First-principles data

TiIrGe in P-62c, neutral antisite Ge on the Ir sublattice (Ge(Ir)) (10-fold site), 36-site supercell / HSE06 / mean density of states in a window of roughly ±0.4 eV centred on E_F 0.281 states/eV per atom
RuCo2Ni2Si10 in I4/mmm / PBEsol / mean density of states in a window of roughly ±0.4 eV centred on E_F 0.303 states/eV per atom / isotropic shear modulus μ (Hill approximation) 65.90 GPa / isotropic Young's modulus in the Voigt–Reuss–Hill (VRH) scheme 176.3 GPa / elastic modulus C11 267.7 GPa / elastic modulus C12 110.8 GPa / elastic modulus C13 158.0 GPa
Nb2Mo3N5 in P-6m2, substitutional S on the N site (S(N)) (site 3 of 3), on 1 of 20 sublattice sites / OFR2 / mean density of states in a window of roughly ±0.4 eV centred on E_F 0.423 states/eV per atom
Ba2SrCa in Cm, substitutional Hf on the Ca site (Hf(Ca)), on 1 of 9 sublattice sites / MS-PBEl (remark: doubtful: a missing or small moment may come from starting with too little spin, or none) / mean density of states in a window of roughly ±0.4 eV centred on E_F 1.456 states/eV per atom
Nb8Co in I4/mmm / PBEsol / mean density of states in a window of roughly ±0.4 eV centred on E_F 0.969 states/eV per atom
ZrNbRu2 in P4/mmm, Hf substituting for Zr, 1 in 8 / r2SCAN / mean density of states in a window of roughly ±0.4 eV centred on E_F 0.919 states/eV per atom
Ca2ScPt7P3 in I-4m2, neutral Sc interstitial, 26-atom cell / BEEF-vdW / mean density of states in a window of roughly ±0.4 eV centred on E_F 0.344 states/eV per atom
PdCuAl2 in P4/mmm, substitutional Pt on the Cu site (Pt(Cu)), on 1 of 8 sublattice sites / optB88-vdW / mean density of states in a window of roughly ±0.4 eV centred on E_F 0.219 states/eV per atom
AuIn2 in Fm-3m, Gd substituting for In, 1 in 16 / PBEsol+U (remark: doubtful) / mean density of states in a window of roughly ±0.4 eV centred on E_F 0.362 states/eV per atom
Hf6TiC7 in R-3m / optB88-vdW / mean density of states in a window of roughly ±0.4 eV centred on E_F 0.143 states/eV per atom
Zr2Nb2C3 in R-3m, neutral Zr vacancy, 28-atom cell / HSE06 / mean density of states in a window of roughly ±0.4 eV centred on E_F 0.383 states/eV per atom
Sn3Si5 in P3m1, neutral Si vacancy (site 4 of 5), 32-atom cell / r2SCAN (remark: doubtful) / mean density of states in a window of roughly ±0.4 eV centred on E_F 0.229 states/eV per atom
SnGeSi4 in P3m1, neutral antisite Si on the Sn sublattice (Si(Sn)) (next to 3 Ge and 1 Si), 36-site supercell / HSEsol / mean density of states in a window of roughly ±0.4 eV centred on E_F 0.019 states/eV per atom
Zr5Ti2N7 in I4/mmm / r2SCAN / mean density of states in a window of roughly ±0.4 eV centred on E_F 0.386 states/eV per atom
ZnWN2 in P63mc, substitutional vanadium on the W site, on 1 of 8 sublattice sites / PBEsol / mean density of states in a window of roughly ±0.4 eV centred on E_F 0.088 states/eV per atom
BaRh2P2 in I4/mmm / PBEsol / mean density of states in a window of roughly ±0.4 eV centred on E_F 0.628 states/eV per atom
La3CuAl3Si2 in P31m, substitutional In on the Si site (In(Si)), on 1 of 6 sublattice sites / r2SCAN / mean density of states in a window of roughly ±0.4 eV centred on E_F 0.424 states/eV per atom
Ca3Ni2Ga3 in P-1, neutral missing Ca atom (v(Ca)) (14-fold site), 32-site supercell / LDA / mean density of states in a window of roughly ±0.4 eV centred on E_F 0.582 states/eV per atom
Hf2Se3 in P-31c / r2SCAN / mean density of states in a window of roughly ±0.4 eV centred on E_F 0.388 states/eV per atom
YPt3Ga4 in P4/mmm, neutral missing Y atom (v(Y)), 32-site supercell / PBEsol / mean density of states in a window of roughly ±0.4 eV centred on E_F 0.478 states/eV per atom
Cr2Ru4BeSn in P4/mmm / LDA (remark: doubtful) / mean density of states in a window of roughly ±0.4 eV centred on E_F 0.811 states/eV per atom / DOS spin polarization near E_F 9.33 % / largest on-site spin moment 1.755 μB / excess enthalpy over a mechanical mixture of Fm-3m CrRu2Sn and Fm-3m CrRu2Be 59.11 meV/atom
Ti3IrRhIn3 in P3 / r2SCAN / mean density of states in a window of roughly ±0.4 eV centred on E_F 0.530 states/eV per atom
TaNbC2 in R3m, substitutional P on the C site (P(C)) (site 3 of 8), 12.5% P-doped / r²SCAN+SOC / mean density of states in a window of roughly ±0.4 eV centred on E_F 0.351 states/eV per atom
Nb3Ni in Pm-3n / PBEsol / mean density of states in a window of roughly ±0.4 eV centred on E_F 1.135 states/eV per atom